Task: estimate the r²SCAN+rVV10 result for Fe2Zn intermetallic (No. 164).
Answer: width of the spectral range with hyperbolic behavior 0.00 eV, C*ab 2, color coordinate L* 77, color coordinate a* 1, CIE b* -2 and minimum plasma energy over polarizations 6.47 eV

Q: What does DFT (r2SCAN) give for Sc3AsTe2 (C2/m)?
A: The width of the spectral range with hyperbolic behavior is 0.23 eV, the C*ab is 3, the color coordinate L* is 59.7, the color coordinate a* is -1, the CIE b* is -3 and the minimum plasma energy over polarizations is 2.51 eV.

Q: What does DFT (r2SCAN) give for U2PtC2 (uranium platinum carbide) (No. 139)?
A: The width of the spectral range with hyperbolic behavior is 0.00 eV, the C*ab is 3, the color coordinate L* is 73.3, the color coordinate a* is -2, the CIE b* is 1 and the minimum plasma energy over polarizations is 1.61 eV.

Q: What does DFT (r2SCAN) give for Mn2Pd4AlSn intermetallic (No. 166)?
A: The width of the spectral range with hyperbolic behavior is 0.00 eV, the C*ab is 13, the color coordinate L* is 73, the color coordinate a* is 8, the CIE b* is 11 and the minimum plasma energy over polarizations is 5.51 eV.

Task: estimate the DFT (r2SCAN) result for Pd3Se8 (R-3).
Answer: width of the spectral range with hyperbolic behavior 0.00 eV, C*ab 4, color coordinate L* 70, color coordinate a* 0.00, CIE b* 4 and minimum plasma energy over polarizations 2.77 eV

Q: What does r²SCAN+rVV10 give for ThFe2Si2 (thorium iron silicide) (No. 139)?
A: The width of the spectral range with hyperbolic behavior is 0.00 eV, the C*ab is 4, the color coordinate L* is 71, the color coordinate a* is 3, the CIE b* is -1 and the minimum plasma energy over polarizations is 1.90 eV.

Q: What does DFT (r2SCAN) give for VGe2 (vanadium germanide) (No. 180)?
A: The width of the spectral range with hyperbolic behavior is 0.00 eV, the C*ab is 3, the color coordinate L* is 77, the color coordinate a* is 2, the CIE b* is 3 and the minimum plasma energy over polarizations is 2.65 eV.